Computed values

Within HSEsol, AlBN2 [#187] is found to have a calculated smallest direct gap of 4.258 eV.

ordered AlAs0.5Sb0.5 [#115] (-2% [110] uniaxial strain) was studied in DFT-PBEsol, where its calculated smallest direct gap equals 0.582 eV.